Calculated properties

Compound; Space group; Case; experiment; Theory; Result
hexagonal SbVS4; P-6m2; on the lattice of SbVSe4; -; PBE+D3(BJ); "average nearest-neighbor distance ⟨dNN⟩ 2.551 Å; S-site bond length averaged over the 3 nearest neighbours 2.551 Å"
rhombohedral LaAlO3; R-3c; +2% biaxial strain in the (0001) plane; "unstrained LaAlO3 (perovskite, R-3c): a = 3.791 Å (298 K, pseudocubic); unstrained LaAlO3 (pseudocubic perovskite, R-3c): density 6.51 g/cm³ (single crystal, 298 K)"; DFT-LDA; "unit cell dimension a 5.415 Å; unit cell dimension c 12.83 Å; volumetric mass density 6.542 g cm⁻³; average nearest-neighbor distance ⟨dNN⟩ 2.023 Å; minimum first-shell distance around O 1.907 Å; distance from oxygen to the furthest atom in its first coordination sphere 1.907 Å"
trigonal YGa2Al3N6; P3m1; +3% biaxial strain in the (11-20) plane; -; GLLB-SC; hole effective mass (harmonic mean over directions) 0.749 m₀
tetragonal HfZr2TiO8; I-42m; -; -; hybrid DFT (HSE06); calculated smallest direct gap 5.179 eV